First-principles data

With r2SCAN+SOC, we obtain for ordered MgHf1.5Zr0.5In (Fmmm, #69) (remark: doubtful: it includes the strain energy of another functional's geometry) an energy of mixing ΔE_mix (reference states: MgZr2In and MgHf2In, both in space group P4/mmm) of -1.385 meV atom⁻¹.

With DFT-r2SCAN, we obtain for a substitutional lead impurity at the germanium site (Pb_Ge) in K3GeSe3 (C2/m, #12) (1 in 4) an a of 9.147 Å, a length of lattice vector b of 13.03 Å, a lattice constant c of 8.593 Å, a mean distance between the dopant and its 4 nearest neighbours of 2.661 Å and a relative change in volume per atom of 2.941 %.

With DFT (LDA), we obtain for the (110) facet of In5Ag (P4/mmm, #123) (6.9 Å film) a calculated VBM–CBM gap of 0.00 eV.

With DFT-HSE06, we obtain for NbRh2Pt (P4/mmm) an electronic density of states near the Fermi level (within about 0.4 eV) of 0.467 states/eV per atom.

Calculations on LaBaNO (R3m, #160) with r2SCAN+rVV10 yield a me* of 0.64 m_0.

Calculations on AlNiCoRu (I-4m2, #119) with PBEsol+DMFT yield a maximum dynamically screened moment of a d shell in the paramagnetic state of 0.729 Bohr magnetons, a max. d-shell μ_inst of 1.581 Bohr magnetons and a quasiparticle mass enhancement 1/Z of 1.750.

Calculations on a substitutional manganese impurity at the silicon site (Mn_Si) in zinc silicate-V (Imma, #74) (1 in 4) with DFT-r2SCAN yield an a of 5.752 Å, a length of lattice vector b of 11.73 Å, a lattice constant c of 8.339 Å, a mean distance between the dopant and its 4 nearest neighbours of 1.793 Å and a relative change in volume per atom of 1.663 %.

With WC, we obtain for the (100) facet of AlLa2Si (P2_1/m, #11) (11.7 Å film) an E_vac − EF of 3.46 eV.

Calculations on the (110) facet of NiPdCo3Fe5 (P4mm, #99) (5.7 Å film) with vdW-DF yield an E_vac − EF of 4.54 eV.

Calculations on the (001) surface of MoPt2 (Immm) (4.1 Å film) with DFT-r2SCAN yield an E_vac − EF of 5.72 eV.

With DFT (LDA), we obtain for a (11-20) thin film of InCdTlBr6 (about 10 Å thick, with I for the outermost Br) a calculated VBM–CBM gap of 2.32 eV.

Calculations on the (110) surface of SrCa5Zn4 (P4/mmm) (10.4 Å film) with r2SCAN+rVV10 yield an E_vac − EF of 3.01 eV.

Calculations on IrSr5Ba4 (I4/mmm, #139) with OFR2 yield an electronic density of states near the Fermi level (within about 0.4 eV) of 1.162 states/eV per atom.

With DFT-r2SCAN, we obtain for Au3Pt (R-3m, #166) a formation energy per atom of 0.01 eV atom⁻¹.

With DFT-r2SCAN, we obtain for a neutral Pt vacancy (site 4 of 5) in MnPt14Pd (P4/mmm) (32-atom cell, from the pure elements) a defect formation energy of 1.14 eV.

Calculations on a substitutional silicon impurity at the arsenic site (Si_As) (next to 2 Al and 2 In) in AlIn2As3 (C222_1, #20) (1 in 12) with DFT-r2SCAN yield a substitutional energy of 2.08 eV.